DFT results

Crystal & Space group & System & Theory & Remark & Result \\
\hline
corundum (Al2O3) & - & (C_Al–V_O) defect complex & DFT-HSE06 & C_Al–v_O(+3) may not be converged; C_Al–v_O can rearrange into a lower defect & complex binding energy for C_Al⁺ + V_O²⁺ -> (C_Al-V_O)³⁺ (energy cost of separating the pair) 0.62 eV \\
monoclinic MgFeSi2O6 (001) surface & C2/c & terminated by O over O, O and Si & r2SCAN+U & - & local magnetic moment of the topmost Fe atoms 3.42 Bohr magnetons \\
trigonal FrSc(SeO4)2 & P-3 & Mg_Sc & r2SCAN with HSE06 band edges & further charges may be stable & ZPL position for electron capture by a center of charge 0 4.20 eV; relaxation energy E_rel (electron capture, initial charge 0) 1.47 eV; average vibrational quantum for electron capture by a centre of charge 0 57 meV; lower limit on the Huang–Rhys factor for electron capture by a center of charge 0 25.8; classical energy barrier to non-radiative electron capture by the defect in charge state 0 1.27 eV; free-to-bound emission peak (radiative electron capture, initial q = 0) 2.73 eV \\
tetragonal Sr3Te2S & I4/mmm & Te_S & DD-RSH-CAM & further charges may be stable & ε(0/2+) − E_v 0.04 eV; E_c − ε(0/2+) 2.99 eV \\
L21 Cu2TiIn (110) surface & - & terminated by Cu2TiIn over Cu2TiIn & DFT-r2SCAN & - & vacuum work function 4.70 eV \\
hexagonal Ba3V2O3S4 & P63 & - & DFT-r2SCAN & - & minimum V–O interatomic distance 1.69 angstrom; minimum V–S interatomic distance 2.21 angstrom; minimum Ba–O interatomic distance 2.71 angstrom \\
hexagonal BN & - & interstitial Ge (Ge_i) diffusion, q=0, unpaired electrons: 2 & DFT-r2SCAN & - & 2D migration barrier in the (0 0 1) plane 0.05 eV \\
orthorhombic perovskite SrSnO3 & Pnma & Sr_Sn, in the growth that favours it most & r2SCAN with HSE06 band edges & further charges may be stable & ΔE_f(q = 0) with the Fermi energy at the VBM 5.38 eV; ΔE_f(q = -1) with the Fermi energy at the VBM 5.55 eV; ΔE_f(q = -2) with the Fermi energy at the VBM 7.10 eV \\
β-Ga2O3 & - & (Ca_Ga–V_O) defect complex & DFT-r2SCAN & - & metastable ε(0/+) − E_v 2.54 eV; metastable ε(-/0) − E_v 1.66 eV \\
tetragonal Sc2MgPd4Al (001) surface & P4/mmm & terminated by a half layer of ScMg over 2 Pd & DFT-r2SCAN & - & vacuum work function 2.83 eV \\
Sc2Te0.75S2.25 & Fddd & random alloy & r2SCAN+rVV10 & - & formation energy per atom -1.98 eV atom⁻¹ \\
rhombohedral CaMn3Br8 & R-3m & - & r2SCAN+U+rVV10 & - & computed smallest valence-to-conduction band separation at the same k-point 3.76 eV \\
tetragonal PbTiO3 & P4mm & Tb on Pb's site, in the growth that favours it most & r2SCAN with HSE06 band edges & further charges may be stable & ΔE_f(q = +1) with the Fermi energy at the VBM -1.59 eV; ΔE_f(q = 0) with the Fermi energy at the VBM 1.42 eV \\
ZrCu2P2 & P-3m1 & (0001) surface, ending in Cu over P & DFT-r2SCAN & - & surface energy 0.72 J m-2 \\
zinc-blende CdTe & F-43m & Ag on Cd's site next to Na on Cd's site & DFT-r2SCAN & - & ε(2-/0) − E_v 0.34 eV \\
tetragonal Al2WO6 (101) surface & P42/mnm & terminated by O over Al, O, O and W, from the bulk band edges & DFT-r2SCAN & - & CBM depth below vacuum 4.96 eV \\